DFT results

LAK with a full core hole on r2SCAN geometries run on a-InGaZnO4, O atom (neighbours Ga at 1.91 Å (which has 3 O), Zn at 2.02 Å (4 O), Zn at 2.07 Å (4 O), Zn at 2.08 Å (4 O); 2.74 Å from the defect) at an O vacancy (charge 0; the missing O was bonded to 2 Ga and 1 Zn; nearest metals Ga at 1.4 Å, Ga at 1.5 Å, Zn at 2.8 Å, In at 2.9 Å and In at 3.4 Å), broadened by 1 eV, energy scale aligned to the experimental peak of ZnO (remark: not checked against measurements; a learned potential made the glass; includes a lasting rearrangement of the glass) finished: peak cross-section of the O K-edge absorption (1st of 3 peaks) = 0.97 Mb, peak cross-section of the O K-edge absorption (2nd of 3 peaks) = 1.11 Mb, peak cross-section of the O K-edge absorption (3rd of 3 peaks) = 0.38 Mb